DFT results

| Formula | Symmetry | Case | Method | Remark | Result |
|---|---|---|---|---|---|
| Na2MgCd | P6_3/mmc | - | DFT (PBE) | - | volume per atom 28.4 Å³/atom |
| SrSnS3 | R3m | at p = 1 GPa | DFT (PBE) | - | volume per atom 24.2 Å³/atom |
| AlIn3O6 | Pm | - | DFT (PBE) | doubtful: it includes the strain energy of another functional's geometry | formation energy -1.67 eV/atom |
| GeSi3O8 | Pmmm | - | PW91 | - | formation energy -2.30 eV/atom |